First-principles data

When O-vacancy defect in an a-Ga-Zn-O film composition of Ga:Zn = 1:2 (atomic) is calculated with HSE06 (remark: a learned potential made the glass; not checked against measurements; the RPA puts such levels lower in energy), the σ[ε(+2/0)], site-to-site is 0.29 eV. When F-doped amorphous In-Zn-O (one F_O, In:Zn = 1:5) is calculated with r²SCAN (remark: a learned potential made the glass; not checked against measurements; some of its traps are shallow in r2SCAN, and may ionise in a larger cell), the σ[ε(+1/-1)], site-to-site is 0.28 eV. When an O vacancy holding one H in amorphous In-Hf oxide (In:Hf = 5:1) is calculated with DD-PBE0 (remark: a learned potential made the glass; not checked against measurements; leaves out sites that trap nothing; some of its traps are shallow in r2SCAN, and may ionise in a larger cell), the σ[ε(+1/-1)], site-to-site is 0.24 eV and the std. dev. of ε(+1/-1) across sites, each charge state taken after any hop to lower energy is 0.38 eV. We ran HSE06 (relaxed in HSE06) on interstitial hydrogen in amorphous indium scandium oxide (In:Sc = 5:1) (remark: a learned potential made the glass; not checked against measurements; the RPA puts such levels lower in energy; some of its traps are shallow in r2SCAN, and may ionise in a larger cell) and found that its σ[ε(+1/-1)], site-to-site is 0.25 eV and its std. dev. of ε(+1/-1) across sites, each charge state taken after any hop to lower energy is 0.28 eV.